{"compound": "La2PtAs2", "space_group": "P63/mmc", "system": "(10-10) surface, 11.3 Å film", "method": "GAM", "density of states within about 0.2 eV of the Fermi level [states/eV per atom]": 0.386}
{"compound": "rock-salt chromium nitride", "space_group": "Fm3̄m", "system": "(0 0 1) facet, 6.1 Å slab", "method": "PBEsol+SOC", "remark": "not the ground state", "density of states within about 0.2 eV of the Fermi level [states/eV per atom]": 1.141, "largest spin moment on one atom [μB]": 2.681, "largest orbital moment on one atom, in size [μB]": 0.041}